Computed values

Q: What does r2SCAN give for AcBiTiO6 (P-31c)?
A: The Vzz at the Ti nucleus is 0.17 ×10²¹ V/m², the asymmetry parameter of the electric field gradient at Ti is 0.00, the size of the Ti NMR quadrupolar coupling CQ is 1.01 MHz, the highest Ti NQR frequency is 0.217 MHz, the Vzz at the O nucleus is 7.34 ×10²¹ V/m² and the asymmetry parameter of the electric field gradient at O is 0.26.